Calculated properties

Compound & Space group & Theory & Remark & Theoretical width of the largest electronic gap close to E$_{F}$ [eV] \\
\hline
Te$_{6}$Se$_{17}$IO$_{6}$ & P1 & DFT-HSE06 & doubtful & 0.683 \\